Simulation summary

formula	symmetry	system	functional	result
CuBa2N2	I4/mmm, tetragonal	Rb_Ba defect, 1/10 substitution	r²SCAN+SOC	density of states within about 0.4 eV of the Fermi level 0.613 states/eV per atom
Al7Co2Mn6Ge	I4mm, tetragonal	pair in the middle configuration	r²SCAN+rVV10	density of states within about 0.4 eV of the Fermi level 0.445 states/eV per atom; spin polarisation near the Fermi level -25.37 %; net spin moment of the cell 31.75 μB; largest spin moment on one atom 2.979 μB